Computed values

rev-vdW-DF2//r2SCAN+rVV10 run on amorphous SiO2 with 4.1 OH per nm², reaction Mo(MeCp)(CO)2(NO) → Mo(MeCp)(CO)(NO)* + CO (Mo(MeCp)(CO)2(NO) = dicarbonyl(methylcyclopentadienyl)(nitrosyl)molybdenum), 1.45 nm² cell (remark: not checked against measurements; one patch of a glass that a learned potential made; the slab has a lower form) finished: reaction energy (from the separated reactants to the adsorbed products) = 0.68 eV, reaction energy (from the separated reactants to the separated products) = 0.81 eV, desorption energy of the gaseous product = 0.12 eV